First-principles data

chalcopyrite magnesium silicon nitride by PBE+D4 → ΔE (vs. Pna21 phase) 26.92 meV atom⁻¹